Simulation summary

When Ni2NbW6Ta3 (#71) is calculated with PBEsol, the average DOS within approximately ±0.4 eV of the Fermi level is 0.822 states/eV per atom, the Hill shear modulus is 94.15 GPa, the E_VRH is 252.0 GPa, the Hill-averaged Poisson ratio is 0.339, the aggregate compressional wave velocity V_P is 4.823 km/s and the aggregate shear-wave velocity V_S is 2.383 km/s.

We ran optB88-vdW on AlPdO2 (#166) and found that its average DOS within approximately ±0.4 eV of the Fermi level is 0.176 states/eV per atom.

We ran vdW-DF3-opt2 on Pd2Nb3Zr5 (#38) and found that its average DOS within approximately ±0.4 eV of the Fermi level is 1.160 states/eV per atom.

When CoNb5 (#123) is calculated with r²SCAN+rVV10, the average DOS within approximately ±0.4 eV of the Fermi level is 1.053 states/eV per atom.

When Ti3GeTe8 (P2) is calculated with r²SCAN+SOC, the average DOS within approximately ±0.4 eV of the Fermi level is 0.569 states/eV per atom.

We ran r²SCAN+rVV10+SOC on PtZn2Au (P4/mmm) and found that its average DOS within approximately ±0.4 eV of the Fermi level is 0.281 states/eV per atom.

We ran PBEsol on SnVZr (#139) and found that its average DOS within approximately ±0.4 eV of the Fermi level is 0.729 states/eV per atom and its ω_max(Γ) of the simulation cell is 278.2 cm-1.

When PtRuTi4Si4 (#12) is calculated with LDA (VWN), the average DOS within approximately ±0.4 eV of the Fermi level is 0.739 states/eV per atom.